First-principles data

* KZnHgAlS₄ [C2, #5]: HSE06 computed electronic band gap 2.52 eV